DFT results

When the Sn_Si–N_Si center in elemental silicon (Cs configuration, almost trigonal C3v, q = -1) is calculated with DFT-r2SCAN, the average distance between the defect N and its 3 neighbouring Si atoms in a supercell of 64 lattice sites sampled at a single k-point is 1.846 Å and the net μ_spin is 0 μB.